compound	system	functional	remark	result
an isolated pair of neutral Ru and Au atoms	lowest electronic state found, relative to the separate atoms	scalar-relativistic LDA	not checked against measurements	pair interaction energy at an interatomic distance of 1.5 Å 23.57 eV; pair interaction energy at an interatomic distance of 1.6 Å 13.72 eV; pair interaction energy at an interatomic distance of 1.8 Å 3.264 eV; pair interaction energy at an interatomic distance of 2 Å -1.092 eV; pair interaction energy at an interatomic distance of 2.2 Å -2.803 eV; pair interaction energy at an interatomic distance of 2.4 Å -3.188 eV
initially bare α-quartz SiO2(0001), closed by siloxane bridges, after replacing 3.5 O per nm² by 2 Cl each	reaction O(surface) + 2 HCl(g) → 2 Cl(surface) + H2O(g), 1.44 nm² cell	r²SCAN+rVV10	not checked against measurements; a rebuilt layer, which a real surface needn't reach	average ΔE of reaction over the coverage range from zero to the present coverage 0.10 eV; ΔEr averaged over the coverage interval starting at 2.8 nm⁻² and ending at this coverage -0.33 eV
the bcc Mo(110) / 2 atomic planes of hcp Ru(0001) / bcc Mo(110) junction	listed from the bottom up, matched at 14:15:14 surface cells, strained by up to 1.8%, each crystal's close-packed rows turned from the last one's by 11° then 11°	RPBE	the same calculation in r2SCAN missed its lab check; an idealized interface; a layer is distorted or partly rebuilt	adhesion energy per unit area between the Ru and the upper Mo 4.63 J m-2
InSb-I	O_i defect, in the growth that favours it most, with chemical potentials relative to the elements of -2.92 eV for O	r²SCAN+rVV10 with HSE06 band edges	an unsure finite-size correction; a lower state may be missing; not checked against measurements	formation energy at the VBM for charge state 0 1.88 eV; defect formation energy at mid-gap 1.88 eV
HfO2 (Pca2₁) doped with Sn at 25% of the cation sublattice	stress-free, one quasi-random Hf24Sn8O64 cell, uniform polarization reversal with oxygen crossing the cation planes, through Pbcm	r²SCAN+rVV10	-	mean anion displacement relative to the cations 0.764 Å; mean effective charge of an anion over its switching displacement -2.07 e
polar Pca2₁ phase of ZrO2 with 6.25 cat.% Ba and compensating vacancies on 3.12% of O sites	stress-free, one quasi-random Zr30Ba2O62 cell, single domain, axis 1 the long one and 3 along the polarization as counted from fluorite	HSE06	not checked against measurements	e33 piezoelectric coefficient -1.60 C/m2; e31 piezoelectric coefficient -2.02 C/m2; e32 piezoelectric coefficient -2.52 C/m2; e15 piezoelectric coefficient -0.62 C/m2; e24 piezoelectric coefficient 0.37 C/m2
gas-phase dissociative ionization e⁻ + Ir(OMe)3 → Ir(OMe)2 + OCH3⁺ (rearranged) + 2 e⁻	-	ωB97M-V//ωB97X-D3(BJ)	not checked against measurements; a ground state's spin is unsure	minimum energy thermochemically required for the reaction at 0 K 9.85 eV
otherwise H-terminated Si(001)-(2×1) with nonrebonded SB steps	reaction SiH2Cl* + H* → SiH2* + HCl(g) (elimination from an adsorbed fragment; the group's Cl leaves with the other site's H) at two neighbouring atoms of a step's edge (Si-SiH2Cl and Si-H), 4.73 nm² cell	RPBE//r²SCAN+rVV10	not checked against measurements; a lower path may exist	activation barrier 2.63 eV